Within rev-vdW-DF2, atomic Si adsorbed on Si-terminated NbSi2(10-12) precovered with 3.9 N per nm² (periodic surface cell of 1.53 square nanometres) (remark: the surface itself rearranges; the layer rearranges into a lower form than its reference; the search may have missed a lower arrangement of the layer) is found to have a shortest adsorbate-surface Si-Si bond length of 2.32 Å and a d(Si_ads–Nb_surf), shortest of 2.96 Å.

SiH3SiHSiH3 adsorbed on Si-terminated Mo3Si(110) precovered with 8.9 Si per nm² (1.35 nm² cell) was studied in rev-vdW-DF2, where its shortest adsorbate-surface Si-Si bond length equals 2.34 Å, its maximum Si-H bond length within the adsorbate equals 1.50 Å and its Si–Si bond distance in the adsorbate equals 2.35 Å.